Computed values

substitutional N on an O site with added H near the amorphous Al$_{2}$O$_{3}$/amorphous In$_{3}$GaZn$_{2}$O$_{8}$ interface, 2.4 Å into the a-In$_{3}$GaZn$_{2}$O$_{8}$ from interface 1; HISS (remark: one site in one model; a metastable level in HSE06; the glass itself may hold the carrier; the passivant doesn't stay bonded at the defect; the same calculation in HSE06 missed its lab check); thermodynamic transition level ε(+1/0) relative to the valence band maximum of amorphous In$_{3}$GaZn$_{2}$O$_{8}$: 0.98 eV
beta-Ga2O3 (C2/m), Ca on Ga's site next to a vacancy of O, charge +3, spin 1, on the Ga site with 4 O at a mean 1.84 Å and the O site with 3 Ga at a mean 1.91 Å, about C1 symmetry, nucleus: Ga with 6 O at 1.92 to 2.07 Å, 2.07 Å from the atom with the most spin, mean of 2 alike; HSE06 hybrid DFT (remark: the isotropic part lacks core polarization); A$_{iso}$(⁶⁹Ga): -23.3 MHz; ⁶⁹Ga anisotropic hyperfine parameter b (A∥ = a + 2b): -0.22 MHz
amorphous multicomponent oxide with In, Ga and Zn cations in a mole ratio of 3:1:2, In atom (bonded to 6 O; 2.79 Å from the defect) at interstitial H (charge +1; as a hydroxyl; nearest metals Zn at 2.4 Å, In at 2.5 Å, Zn at 2.7 Å, In at 2.8 Å and Ga at 2.8 Å); r2SCAN meta-GGA (remark: not checked against measurements; a learned potential made the glass; without the cell's charged background, about 0.2 eV higher per unit of positive charge; with the core hole its sign may differ); In 1s binding energy shift without final-state effects, relative to the In average in the defect-free film: -0.13 eV; initial-state ΔBE(In 1s) vs. the same atom without the defect: 0.36 eV
rhombohedral Bi2Te3 (R-3m), interstitial Co; HSE06 hybrid DFT; Co–Te nearest-neighbour bond length for charge +2: 2.58 Å; Co–Te nearest-neighbour bond length for charge +1: 2.84 Å
reaction Hf(CH3O)(MeCp)2N* → Hf(MeCp)2N* + CH3O* on Hf/N-terminated HfN(100); optB88-vdW//rev-vdW-DF2 (remark: this method puts whole depositions too far uphill; an adsorbate's ring lies on the surface, and has nearly left its metal); Δ$_{r}$E for separately adsorbed species: 0.17 eV
polar orthorhombic (Pca21) ZrO2 with La on 3.12% of the cation sites, Sc on 3.12% of the cation sites and compensating vacancies on 1.56% of the O sites, stress-free, one quasi-random Zr30LaScO63 cell, single domain, axis 1 the long one and 3 along the polarization as counted from fluorite; r2SCAN+rVV10 (remark: not checked against measurements); piezoelectric tensor component d$_{33}$: -2.7 pm/V; piezoelectric tensor component d$_{31}$: -1.9 pm/V; piezoelectric tensor component d$_{32}$: -4.0 pm/V; piezoelectric tensor component d$_{15}$: -3.0 pm/V; piezoelectric tensor component d$_{24}$: 7.7 pm/V; d33,f piezo coefficient of a clamped thin film (c-axis direction): -4.60 pm/V
HfCp2Cl2 adsorbed on bare Ru(0001), coverage 0.99 × 10¹⁴ cm⁻², molecular state; r2SCAN+rVV10 (remark: partly dissociated, with a bond stretched by over 18%); Bader net charge on the adsorbed molecule or its fragments: -0.42 e; adsorption-induced work function change: -1.28 eV
gaseous Sn(dmae)2, name: bis(2-dimethylaminoethoxo)tin; G0W0@ωB97X-D3(BJ)//ωB97X-D3(BJ) (remark: not checked against measurements); binding energy of occupied level 8, counted from the highest, with levels of like energy grouped: 12.8 eV; binding energy of occupied level 9, counted from the highest, with levels of like energy grouped: 13.3 eV; binding energy of occupied level 10, counted from the highest, with levels of like energy grouped: 13.3 eV; binding energy of occupied level 11, counted from the highest, with levels of like energy grouped: 14.2 eV; binding energy of occupied level 12, counted from the highest, with levels of like energy grouped: 14.3 eV; binding energy of occupied level 13, counted from the highest, with levels of like energy grouped: 14.7 eV
AlN(10-10), with one NH2 on each top Al and one H on each top N, band of the wag of NH2 bonded to Al (mixed with the rock of NH2 bonded to Al; the higher in wavenumber of 2 such; 3 modes per cell) at the reacting site after the step N-H* + MoO2Cl2 → N-MoO2Cl* + HCl, 0.9 nm² cell; r2SCAN+rVV10 (remark: the product may have lower forms); intensity-weighted band center in the harmonic approximation: 674 cm^-1; harmonic frequency with H replaced by D: 517 cm^-1
germanium (Fd$\bar{3}$m), chromium impurity on a germanium site at a pure-edge Lomer dislocation, Burgers vector 1/2⟨110⟩, line along ⟨110⟩, glide plane (001), core structure: 5/7 ring, one defect per 16.1 Å of line; r2SCAN meta-GGA (remark: this method missed its lab check in Si; the clean dislocation would itself be charged; the crystal between the cell's cores is strongly sheared); E$_{b}$ to the dislocation, attraction positive, E$_{F}$ − E$_{VBM}$ = 12% of E$_{g}$, q = -2 at the core and 0 in the bulk: 0.73 eV
TiSi2 (Fddd), I migration by the interstitial mechanism, at rest I takes a site of Si and pushes that atom out, with a the shortest axis and c the longest, in the slowest direction, along [010]; r2SCAN + harmonic transition-state theory (remark: not checked against measurements; the small cell strains the interstitial, raising its energy; the small cell strains the saddle, raising its energy; one saddle of the network is mostly a move of host atoms, with an assumed prefactor; one hop wasn't confirmed by a DFT saddle, so a barrier may be higher; most of the impurity would be trapped at vacancies, so a measured diffusivity would be lower); log₁₀ D (D in m²/s) at 100 °C: -49.2; log₁₀ D (D in m²/s) at 400 °C: -30.5; log₁₀ D (D in m²/s) at 800 °C: -21.8; diffusion activation energy Q (from the slope of the Arrhenius plot at 400 °C): 3.11 eV; log₁₀ of the diffusivity prefactor in m²/s at 400 °C: -7.2
dissociation step *RhCl(CO)$_{2}$ → *RhCl(CO) + *CO on Si/Rh(211) with 3.7 Si atoms per nm² already on the surface, in-plane cell area 1.07 nm²; RPBE//rev-vdW-DF2 (remark: a bond is so stretched that an adsorbate may be little more than its pieces; a ligand is bound by another atom than usual; an adsorbed state may be short-lived; it may split as it lands; the top lies below the separated reactants or products); activation barrier relative to the adsorbed reactant: -0.01 eV
GaAlAs$_{2}$ (P-4m2) doped with carbon to 6.8×10²⁰ cm⁻³ (6.25% of the aluminum sites), chemically ordered alloy, periodic neutral impurities, r2SCAN lattice of the undoped host, spin-orbit coupling neglected; TASK on r2SCAN geometries (remark: not checked against measurements); energy shift of the top of the valence band on doping, with the cores of the host atoms lined up: 0.017 eV; retained spectral weight at the valence band maximum (VBM): 98 %; atom-projected weight of C at the valence band edge E$_{V}$: 0.6 %; exchange splitting of the valence band maximum (minority minus majority spin): 0.022 eV; CBM shift upon doping, with host-core alignment: -0.065 eV; CBM spectral weight: 91 %
bixbyite indium oxide, Mo-Ga pair ($\mathrm{Mo_{In}}$–$\mathrm{Ga_{In}}$), charge +2, spin 1/2, on the In site with 6 O at a mean 2.19 Å and the In site with 6 O at a mean 2.19 Å, about C1 symmetry, nucleus: In with 6 O at 2.14 to 2.34 Å, 3.39 Å from the atom with the most spin; PBEsol on HSE06 geometries (remark: the isotropic part lacks core polarization); Fermi contact hyperfine parameter a of ¹¹⁵In: 103 MHz; ¹¹⁵In dipolar hyperfine coupling T (A∥ = A$_{iso}$ + 2T): 0.85 MHz
zinc-blende GaP (F-43m), Zn on Ga's site next to interstitial H, charge -1, spin 1/2, about Cs symmetry, nucleus: Ga with 4 P at 2.36 Å, 3.89 Å from the atom with the most spin; DD-PBE0 on HSE06 geometries (remark: this charge is never the stable one); atomic spin population (Voronoi partitioning): 0.020 electrons
reactant complex of the gas-phase ligand exchange Co(tmeda)Cl2 + SiH3N(CH3)2 → Co(N(CH3)2)(tmeda)Cl + SiH3Cl, quartet; tmeda: tetramethylethylenediamine; ωB97X-D3(BJ); Co-Cl bond length (bond that breaks during the reaction): 2.30 Å; cobalt-chlorine bond order from Mayer analysis for the bond that the reaction breaks: 0.72; Si-N bond length (bond that breaks during the reaction): 1.79 Å; silicon-nitrogen bond order from Mayer analysis for the bond that the reaction breaks: 0.88; Co–N distance (bond formed in the reaction): 2.24 Å; Co-N MBO (bond formed on reaction): 0.30